First-principles data

Q: What does HSE06 hybrid DFT give for CsMnSe2 in C2/c, no. 15?
A: The calculated VBM–CBM gap is 1.09 eV.

Q: What does r2SCAN meta-GGA give for BeSnO3 in R-3c, no. 167?
A: The calculated VBM–CBM gap is 3.36 eV.